DFT results

Calculations on MgZrF6 (C2/m) with DFT (PBEsol) yield a V/N of 15.9 Å³ per atom.
Calculations on In1 Mg2 Pd1 (P4/mmm, no. 123) with vdW-DF3-opt1 yield a V/N of 18.3 Å³ per atom.